Computed values

We ran r2SCAN, of the electrons alone, at long wavelengths on Ba2HfO4 [I4/mmm] and found that its optical birefringence is 0.026 and its optical refractive index is 2.018.

When La4MgAl2SiO12 [R-3] is calculated with r2SCAN, of the electrons alone, at long wavelengths, the optical birefringence is 0.019 and the optical refractive index is 2.096.

When Ti3SnO7 [P21/m] is calculated with r2SCANh, of the electrons alone, at long wavelengths, the optical birefringence is 0.086 and the optical refractive index is 2.413.

When CaAl2O4 [P63mc] is calculated with r2SCAN, of the electrons alone, at long wavelengths, the optical birefringence is 0.047 and the optical refractive index is 1.478. As measured, CaAl2O4 (P21/c) has a size of the birefringence of 0.02 (single crystal, at 589 nm) and a refractive index of 1.643 (at 589 nm, single value).